## reaction Ru(dmbd)* → Ru(CH3C(CH)C(CH2)CH3)* + H* on Ru(0001), dmbd: 2,3-dimethylbutadiene
harmonic transition-state theory on rev-vdW-DF2 results
remark: this method missed its lab check on barriers
log10(k_1/s⁻¹), forward step, T = 200 °C: 9.9
log10(k_1/s⁻¹), forward step, T = 300 °C: 10.3
log10(k_1/s⁻¹), forward step, T = 400 °C: 10.5
300 °C reverse rate constant per site at unit coverages, log10(k/s⁻¹): 8.0

## decomposition of surface-bound CH3OH to surface-bound CH2OH and H on Mo(110) with 6.2 coadsorbed Br atoms per nm², periodic surface cell of 1.12 square nanometres
harmonic transition-state theory on r2SCAN+rVV10//rev-vdW-DF2 results
remark: the same calculation in rev-vdW-DF2 missed its lab check on clean surfaces' barriers
log10(k_1/s⁻¹), forward step, T = 200 °C: 2.7
log10(k_1/s⁻¹), forward step, T = 300 °C: 4.3
log10(k_1/s⁻¹), forward step, T = 400 °C: 5.5
300 °C reverse rate constant per site at unit coverages, log10(k/s⁻¹): 3.2

## formation of Rh* and F* from RhF* on the Rh(111) surface with B preadsorbed at an areal density of 23.8 nm⁻², periodic surface cell of 1.01 square nanometres
harmonic transition-state theory on optB88-vdW//rev-vdW-DF2 results
remark: the same calculation in rev-vdW-DF2 missed its lab check on clean surfaces' barriers; the surface itself rearranges; a bond is so stretched that an adsorbate may be little more than its pieces; the layer rearranges into a lower form than its reference; the layer has a lower arrangement that the search missed; the saddle has no imaginary mode on a rigid slab; counts from the reactant's rearranged layer
log10(k_1/s⁻¹), forward step, T = 200 °C: 10.7
log10(k_1/s⁻¹), forward step, T = 300 °C: 11.0
log10(k_1/s⁻¹), forward step, T = 400 °C: 11.3

## the reaction CH2NC* → CHNC* + H* on Ir(111)
harmonic transition-state theory on RPBE//rev-vdW-DF2 results
log10(k_1/s⁻¹), forward step, T = 200 °C: 0.0
log10(k_1/s⁻¹), forward step, T = 300 °C: 2.1
log10(k_1/s⁻¹), forward step, T = 400 °C: 3.5
300 °C reverse rate constant per site at unit coverages, log10(k/s⁻¹): 5.1